With transition-state theory on HSE06-D3(BJ)//r2SCAN+rVV10 with a CCSD(T) cluster correction, we obtain for the etch step (*O)SiF3 + F(g) → *O• + SiF4(g) (F• breaking the last Si-O back bond, from the Si side; once the site has reacted with 1 HF) on α-quartz SiO2(0001) carrying 9.7 F per nm² (A = 1.44 nm² per surface cell) (remark: this method missed its lab check on barriers; semilocal DFT tends to lower or remove radicals' barriers) a log10 of the rate per empty site in s⁻¹ for gas-phase reactant at 1 Torr crossing the barrier at 25 °C of -8.9, a log10 of the rate per empty site in s⁻¹ for gas-phase reactant at 1 Torr crossing the barrier at 250 °C of -3.4 and a log10 of the rate per empty site in s⁻¹ for gas-phase reactant at 1 Torr crossing the barrier at 600 °C of -0.4.

With transition-state theory on HSE06-D3(BJ)//r2SCAN+rVV10, we obtain for the etch step CH2F2(g) → CH2F (on 1 Sb) + F (on 1 Ga) (CH2F2 breaking its C-F bond) on bare GaSb(110) (1.58 nm² cell) (remark: not checked against measurements) a log10 reaction rate (s⁻¹ per free site, from gas, 1 Torr, 25 °C) of -10.4, a log10 reaction rate (s⁻¹ per free site, from gas, 1 Torr, 250 °C) of -5.1, a log10 reaction rate (s⁻¹ per free site, from gas, 1 Torr, 600 °C) of -2.0, a log10 of the rate constant in s⁻¹ for reaction from the adsorbed state at 25 °C of -4.3, a log10 of the rate constant in s⁻¹ for reaction from the adsorbed state at 250 °C of 2.7 and a log10 of the rate constant in s⁻¹ for reaction from the adsorbed state at 600 °C of 6.5.

With transition-state theory on RPBE//r2SCAN+rVV10, we obtain for the etch step CH2F2(g) → CH2F (on 1 Si) + F (on 1 Si) (CH2F2 breaking its C-F bond) on unpassivated Si(111)-2×2 with adatoms and rest atoms (A = 1.54 nm² per surface cell) (remark: not checked against measurements) a log10 of the rate per empty site in s⁻¹ for gas-phase reactant at 1 Torr crossing the barrier at 25 °C of -13.8, a log10 of the rate per empty site in s⁻¹ for gas-phase reactant at 1 Torr crossing the barrier at 250 °C of -7.1 and a log10 of the rate per empty site in s⁻¹ for gas-phase reactant at 1 Torr crossing the barrier at 600 °C of -3.3.

With transition-state theory on rev-vdW-DF2//r2SCAN+rVV10, we obtain for the reaction H2O → OH* + H* (dissociative adsorption) on W(110)-(2×1)-O surface (0.5 ML, threefold hollow sites) (lateral cell area of 1.13 nm²) (remark: r2SCAN+rVV10 missed its lab check on barriers) a base-10 logarithm of the per-site rate (s⁻¹, per free site) of barrier crossing from the gas at 1 Torr and 300 °C of 4.9, a base-10 logarithm of the per-site rate (s⁻¹, per free site) of barrier crossing from the gas at 1 Torr and 400 °C of 4.5, a log10 of the rate constant in s⁻¹ from the adsorbed state at 100 °C of 9.1, a log10 of the rate constant in s⁻¹ from the adsorbed state at 200 °C of 9.8, a log10 of the rate constant in s⁻¹ from the adsorbed state at 300 °C of 10.3 and a log10 of the rate constant in s⁻¹ from the adsorbed state at 400 °C of 10.6.

With transition-state theory on RPBE//r2SCAN+rVV10, we obtain for the ligand transfer F* + SiH4 → H* + SiH3F, which hands H to a top Ga atom (originally bonded to 3 F and 2 O) on F-terminated β-Ga2O3(010) (11.6 F/nm²) (A = 1.37 nm² per surface cell) (remark: r2SCAN+rVV10 missed its lab check on barriers; the surface is metastable, as it has a lower form) a log10 of the rate per empty site in s⁻¹ for gas-phase reactant at 1 Torr crossing the barrier at 150 °C of -4.2, a log10 of the rate per empty site in s⁻¹ for gas-phase reactant at 1 Torr crossing the barrier at 250 °C of -2.9 and a log10 of the rate per empty site in s⁻¹ for gas-phase reactant at 1 Torr crossing the barrier at 350 °C of -1.9.

With transition-state theory on HSE06-D3(BJ)//r2SCAN+rVV10 with a ωB97M-V cluster correction, we obtain for the etch step (*Ge)2(*GeH)Si(OH) + HBr(g) → (*Ge)(*GeH)SiBr(OH) + *GeH (HBr breaking the Si-Ge back bond) on (100)-oriented Si0.5Ge0.5 with every surface dimer passivated as Si–OH and Ge–H, on alternate sides of the dimer row (Si site, starting coordination 1 O (1.66 Å) + 3 Ge (2.39, 2.39, 2.46 Å), rupture of the 2.39 Å bond, lateral cell area 1.22 nm²) (remark: r2SCAN+rVV10 missed its lab check on barriers; one random arrangement of the alloy; this method's largest rise lies between other states) a log10 reaction rate (s⁻¹ per free site, from gas, 1 Torr, 25 °C) of -4.5, a log10 reaction rate (s⁻¹ per free site, from gas, 1 Torr, 250 °C) of -1.7, a log10 reaction rate (s⁻¹ per free site, from gas, 1 Torr, 600 °C) of -0.1, a log10 of the rate constant in s⁻¹ for reaction from the adsorbed state at 25 °C of -1.4, a log10 of the rate constant in s⁻¹ for reaction from the adsorbed state at 250 °C of 4.6 and a log10 of the rate constant in s⁻¹ for reaction from the adsorbed state at 600 °C of 7.8.

Calculations on the reaction Ga(CH3)3(g) → Ga(CH3)2* + CH3* (dissociative adsorption) at the two atoms of one dimer (bare As and bare As) on clean AlAs(001)-c(4×4)β surface (dimer at the centre of its block, simulation cell of 1.28 nm²) with transition-state theory on RPBE//r2SCAN+rVV10 (remark: r2SCAN+rVV10 missed its lab check on barriers; a lower path may exist) yield a base-10 logarithm of the per-site rate (s⁻¹, per free site) of barrier crossing from the gas at 1 Torr and 400 °C of -13.8, a base-10 logarithm of the per-site rate (s⁻¹, per free site) of barrier crossing from the gas at 1 Torr and 550 °C of -11.2 and a base-10 logarithm of the per-site rate (s⁻¹, per free site) of barrier crossing from the gas at 1 Torr and 700 °C of -9.4.

With transition-state theory on HSE06-D3(BJ)//r2SCAN+rVV10, we obtain for the reaction O-H* + HfCl4 → O-HfCl3* + HCl (first ligand exchange) on chlorinated α-Al2O3(0001) surface: 5.1 terminal Cl per nm², 5.1 bridging OH per nm² (lateral cell size 1.37 nm²) (remark: r2SCAN+rVV10 missed its lab check on barriers) a log10 reaction rate (s⁻¹ per free site, from the gas, 1 Torr, 100 °C) of -18.5, a log10 reaction rate (s⁻¹ per free site, from the gas, 1 Torr, 200 °C) of -14.6, a log10 reaction rate (s⁻¹ per free site, from the gas, 1 Torr, 300 °C) of -12.0, a log10 reaction rate (s⁻¹ per free site, from the gas, 1 Torr, 400 °C) of -10.1, a log10 of the rate constant (s⁻¹) for reaction from the adsorbed state at 100 °C of -12.1 and a log10 of the rate constant (s⁻¹) for reaction from the adsorbed state at 200 °C of -6.9.

With transition-state theory on rev-vdW-DF2//r2SCAN+rVV10, we obtain for the etch step (*N)SiF3 + HF(g) → *NH + SiF4(g) (HF breaking the last Si-N back bond; once the site has reacted with 2 HF; the site also has a dative bond to *NH2) on NH2/NH-terminated β-Si3N4(10-10) (4.5 NH2/nm², 4.5 NH/nm²) (1.32 nm² slab model) (remark: r2SCAN+rVV10 missed its lab check on barriers) a log10 reaction rate (s⁻¹ per free site, from gas, 1 Torr, 250 °C) of -1.1, a log10 reaction rate (s⁻¹ per free site, from gas, 1 Torr, 600 °C) of 0.2, a log10 of the rate constant in s⁻¹ for reaction from the adsorbed state at 25 °C of -6.2, a log10 of the rate constant in s⁻¹ for reaction from the adsorbed state at 250 °C of 1.8 and a log10 of the rate constant in s⁻¹ for reaction from the adsorbed state at 600 °C of 6.0.

With transition-state theory on HSE06-D3(BJ)//r2SCAN+rVV10 with a CCSD(T) cluster correction, we obtain for the etch step (*C)2(*CH)CH + CF3(g) → (*C)2(*CH)C• + CHF3(g) (CF3• taking H) on C(100)-(2×1):H diamond with one H per dimer C (1.01 nm² slab model) (remark: this method missed its lab check on barriers; semilocal DFT tends to lower or remove radicals' barriers) a log10 reaction rate (s⁻¹ per free site, from gas, 1 Torr, 25 °C) of -1.6, a log10 reaction rate (s⁻¹ per free site, from gas, 1 Torr, 250 °C) of 0.2, a log10 reaction rate (s⁻¹ per free site, from gas, 1 Torr, 600 °C) of 1.5 and a log10 of the rate constant in s⁻¹ for reaction from the adsorbed state at 25 °C of 7.2.

With transition-state theory on RPBE//r2SCAN+rVV10, we obtain for the ligand transfer O* + SOBr2 → O-SOBr* + Br*, which hands Br to a top In atom (originally bonded to 5 O) on bare bixbyite In2O3(111) (1.78 nm² cell) (remark: not checked against measurements; the barrier may be largely the molecule's release from another site) a log10 of the rate per empty site in s⁻¹ for gas-phase reactant at 1 Torr crossing the barrier at 150 °C of -6.4, a log10 of the rate per empty site in s⁻¹ for gas-phase reactant at 1 Torr crossing the barrier at 250 °C of -5.2 and a log10 of the rate per empty site in s⁻¹ for gas-phase reactant at 1 Torr crossing the barrier at 350 °C of -4.3.

Calculations on the etch step Br2(g) → Br (on a further Ge) + Br (on a further Ge), with the surface's Ge-Ge and Ge-Ge parted, and Ge-F formed, and Ge-F parted (the first reaction of Br2 near the Ge-Ge back bond of (*Ge)GeF3; once the site has reacted with 2 F2) on Ge(111) covered by 1 ML F (one per top Ge atom) (A = 1.25 nm² per surface cell) with transition-state theory on HSE06-D3(BJ)//r2SCAN+rVV10 (remark: r2SCAN+rVV10 missed its lab check on barriers; an adsorbed atom starts beneath the surface; another bond may react more easily) yield a log10 of the rate per empty site in s⁻¹ for gas-phase reactant at 1 Torr crossing the barrier at 25 °C of -15.8, a log10 of the rate per empty site in s⁻¹ for gas-phase reactant at 1 Torr crossing the barrier at 250 °C of -8.1, a log10 of the rate per empty site in s⁻¹ for gas-phase reactant at 1 Torr crossing the barrier at 600 °C of -3.9, a log10 of the rate constant (s⁻¹) from the adsorbed state at 25 °C of -9.2, a log10 of the rate constant (s⁻¹) from the adsorbed state at 250 °C of 0.1 and a log10 of the rate constant (s⁻¹) from the adsorbed state at 600 °C of 5.0.

Calculations on the ligand transfer Cl* + HCOOH → HCOO* + HCl, which hands HCOO to a top Cu atom (originally bonded to 3 Cl) on CuCl(110) surface (A = 1.60 nm² per surface cell) with transition-state theory on rev-vdW-DF2//r2SCAN+rVV10 (remark: r2SCAN+rVV10 missed its lab check on barriers; a lower path may exist; the whole slab distorted, so it may not be the real surface) yield a log10 of the rate per empty site in s⁻¹ for gas-phase reactant at 1 Torr crossing the barrier at 150 °C of -6.4, a log10 of the rate per empty site in s⁻¹ for gas-phase reactant at 1 Torr crossing the barrier at 250 °C of -5.0, a log10 of the rate per empty site in s⁻¹ for gas-phase reactant at 1 Torr crossing the barrier at 350 °C of -4.0, a log10 of the rate constant (s⁻¹) from the adsorbed state at 150 °C of -0.7, a log10 of the rate constant (s⁻¹) from the adsorbed state at 250 °C of 1.7 and a log10 of the rate constant (s⁻¹) from the adsorbed state at 350 °C of 3.4.

Calculations on the ligand transfer F* + TiCl4 → Cl* + TiFCl3, which hands Cl to a top Sn atom (originally bonded to 6 F; already with 1 Cl in place of as many F) on SnF4(001) surface (A = 1.65 nm² per surface cell) with transition-state theory on ωB97M-V//r2SCAN+rVV10 (remark: r2SCAN+rVV10 missed its lab check on barriers; a lower path may exist; the products lie above the transition state; the saddle may be that of another motion) yield a log10 of the rate per empty site in s⁻¹ for gas-phase reactant at 1 Torr crossing the barrier at 150 °C of -4.9, a log10 of the rate per empty site in s⁻¹ for gas-phase reactant at 1 Torr crossing the barrier at 250 °C of -4.0, a log10 of the rate per empty site in s⁻¹ for gas-phase reactant at 1 Torr crossing the barrier at 350 °C of -3.4, a log10 of the rate constant (s⁻¹) from the adsorbed state at 150 °C of 2.4, a log10 of the rate constant (s⁻¹) from the adsorbed state at 250 °C of 4.0 and a log10 of the rate constant (s⁻¹) from the adsorbed state at 350 °C of 5.1.

With transition-state theory on rev-vdW-DF2//r2SCAN+rVV10, we obtain for the reaction N2H4(g) → NH2* + NH2* (dissociative adsorption; NH2 goes to the Ga atom and NH2 to the N atom) at two top atoms that face each other across a trough (bare Ga and bare N) on GaN(10-10) clean surface (lateral cell area of 1.32 nm²) (remark: r2SCAN+rVV10 missed its lab check on barriers) a base-10 logarithm of the per-site rate (s⁻¹, per free site) of barrier crossing from the gas at 1 Torr and 700 °C of 0.5, a base-10 logarithm of the per-site rate (s⁻¹, per free site) of barrier crossing from the gas at 1 Torr and 900 °C of 0.9, a base-10 logarithm of the per-site rate (s⁻¹, per free site) of barrier crossing from the gas at 1 Torr and 1100 °C of 1.2, a log10 of the rate constant in s⁻¹ from the adsorbed state at 700 °C of 2.9, a log10 of the rate constant in s⁻¹ from the adsorbed state at 900 °C of 4.9 and a log10 of the rate constant in s⁻¹ from the adsorbed state at 1100 °C of 6.4.

Calculations on the ligand transfer O* + SF4 → O-SF3* + F*, which hands F to a top Ni atom (originally bonded to 5 O) on clean NiO(100) (A = 1.38 nm² per surface cell) with transition-state theory on RPBE//r2SCAN+rVV10 (remark: not checked against measurements; a lower path may exist) yield a log10 of the rate per empty site in s⁻¹ for gas-phase reactant at 1 Torr crossing the barrier at 150 °C of -7.2, a log10 of the rate per empty site in s⁻¹ for gas-phase reactant at 1 Torr crossing the barrier at 250 °C of -5.7 and a log10 of the rate per empty site in s⁻¹ for gas-phase reactant at 1 Torr crossing the barrier at 350 °C of -4.7.

With transition-state theory on RPBE//r2SCAN+rVV10, we obtain for the reaction SiH4(g) + H* → SiH3* + H2(g) (exchange with a surface group; the molecule's H atom bonds to the surface group's H atom, and the rest of the molecule stays on the surface) at a surface N atom on H-covered InN(000-1) surface (θ_H = 0.75 ML, cell area 1.30 nm²) (remark: not checked against measurements) a base-10 logarithm of the per-site rate (s⁻¹, per free site) of barrier crossing from the gas at 1 Torr and 400 °C of -3.5, a base-10 logarithm of the per-site rate (s⁻¹, per free site) of barrier crossing from the gas at 1 Torr and 550 °C of -2.3 and a base-10 logarithm of the per-site rate (s⁻¹, per free site) of barrier crossing from the gas at 1 Torr and 700 °C of -1.4.

Calculations on the reaction SiH2Cl2(g) + Cl* → H* + SiHCl3(g) (exchange with a surface group; the two bonds swap partners) at a surface Sn atom next to Ge on (2×1) phase of Cl-covered Ge(001) (lateral cell area of 2.56 nm²) with transition-state theory on r2SCAN+rVV10 (remark: not checked against measurements) yield a base-10 logarithm of the per-site rate (s⁻¹, per free site) of barrier crossing from the gas at 1 Torr and 300 °C of -8.0, a base-10 logarithm of the per-site rate (s⁻¹, per free site) of barrier crossing from the gas at 1 Torr and 400 °C of -6.7, a base-10 logarithm of the per-site rate (s⁻¹, per free site) of barrier crossing from the gas at 1 Torr and 500 °C of -5.7, a log10 of the rate constant in s⁻¹ from the adsorbed state at 300 °C of 1.4, a log10 of the rate constant in s⁻¹ from the adsorbed state at 400 °C of 2.9 and a log10 of the rate constant in s⁻¹ from the adsorbed state at 500 °C of 4.1.

Calculations on the etch step *Zn + *SH + HCl(g) → *Zn-Cl + H2S(g) (HCl turning SH into H2S) on zinc-blende ZnS(110), with one H2S for each top Zn, a third of them split into SH and H (1.22 nm² cell) with transition-state theory on r2SCAN+rVV10 (remark: not checked against measurements; the reference surface relaxed to a lower form) yield a log10 of the rate per empty site in s⁻¹ for gas-phase reactant at 1 Torr crossing the barrier at 25 °C of 0.7, a log10 of the rate per empty site in s⁻¹ for gas-phase reactant at 1 Torr crossing the barrier at 250 °C of 1.3, a log10 of the rate per empty site in s⁻¹ for gas-phase reactant at 1 Torr crossing the barrier at 600 °C of 1.7, a log10 of the rate constant (s⁻¹) from the adsorbed state at 25 °C of 4.4, a log10 of the rate constant (s⁻¹) from the adsorbed state at 250 °C of 7.6 and a log10 of the rate constant (s⁻¹) from the adsorbed state at 600 °C of 9.2.

With transition-state theory on rev-vdW-DF2//r2SCAN+rVV10, we obtain for the reaction W(CO)6 → W(CO)5* + CO (neutral ligand's displacement) on hydroxylated monoclinic-phase HfO2 (-111), OH site density 2.3 per nm² terminal plus 2.3 per nm² bridging (lateral cell area of 1.31 nm²) (remark: not checked against measurements; the barrier may be largely the molecule's release from another site) a base-10 logarithm of the per-site rate (s⁻¹, per free site) of barrier crossing from the gas at 1 Torr and 100 °C of -10.1, a base-10 logarithm of the per-site rate (s⁻¹, per free site) of barrier crossing from the gas at 1 Torr and 200 °C of -8.0, a base-10 logarithm of the per-site rate (s⁻¹, per free site) of barrier crossing from the gas at 1 Torr and 300 °C of -6.5 and a base-10 logarithm of the per-site rate (s⁻¹, per free site) of barrier crossing from the gas at 1 Torr and 400 °C of -5.5.